RPBE on r2SCAN+rVV10 geometries run on Sn single atom on defective free-standing 1H-MoTe2 monolayer with one missing Mo atom (remark: not checked against measurements; a trap on the path costs more to leave; leaving the opening costs more) finished: Eb for penetration through the sheet, from the landing site = 0.76 eV
HSE06+rVV10 on r2SCAN+rVV10 geometries run on single In adatom on free-standing pristine monolayer 1H-MoS2 under 4% biaxial tensile strain (remark: not checked against measurements) finished: Eb for penetration through the sheet, from the landing site = 4.11 eV
RPBE on r2SCAN+rVV10 geometries run on one Hf atom on free-standing monolayer GaSe with one Se vacancy in the upper face (remark: not checked against measurements; a trap on the path costs more to leave; from below, a trap on the path costs more to leave; the highest hop lies on one face, not in the crossing; assumes that the spin changes freely; leaving the opening costs more) finished: through-layer migration barrier for an atom landing on the upper face, relative to its landing site = 2.16 eV, activation energy for passing through the sheet from below, starting from the landing site = 0.17 eV
rev-vdW-DF2 on r2SCAN+rVV10 geometries run on single Nb adatom on freestanding 1H-MoS2 monolayer with a vertical O_S + O_S substitutional pair (remark: not checked against measurements; a trap on the path costs more to leave) finished: Eb for penetration through the sheet, from the landing site = 2.02 eV
HSE06+rVV10 on r2SCAN+rVV10 geometries run on single Ta adatom on free-standing pristine monolayer 1H-MoS2 under 4% biaxial tensile strain (remark: not checked against measurements; a trap on the path costs more to leave; the highest hop lies on one face, not in the crossing; assumes that the spin changes freely) finished: Eb for penetration through the sheet, from the landing site = 0.77 eV
r2SCAN+rVV10 run on one Pb atom on free-standing monolayer 1H-WSe2 with two neighbouring empty Se columns (remark: not checked against measurements; leaving the opening costs more) finished: Eb for penetration through the sheet, from the landing site = 2.27 eV
r2SCAN+rVV10 run on one Ca atom on suspended single-layer 1H-WS2 with a pair of neighbouring V_S in the upper face (remark: not checked against measurements) finished: through-layer migration barrier for an atom landing on the upper face, relative to its landing site = 7.11 eV, activation energy for passing through the sheet from below, starting from the landing site = 7.36 eV
HSE06-D3(BJ) on r2SCAN+rVV10 geometries run on one Cl atom on free-standing graphene with a V2 defect (remark: r2SCAN+rVV10 missed the one such barrier measured; bonds of the sheet break open; partly strain, at r2SCAN+rVV10's lattice constant) finished: ΔE‡ for passage through the sheet (from the landing site) = 1.28 eV, energy at the permeation saddle point (free-atom limit taken as zero) = -0.05 eV, energy relative to ½ Cl2 at the transition state for passing through = 1.27 eV, transition-state energy for passing through, relative to an adatom on the pristine sheet = 0.63 eV